Simulation summary

GaAlSe3 (space group Cc)
functional: PBE
average distance d_avg from Se to the 2 nearest atoms: 2.432 angstrom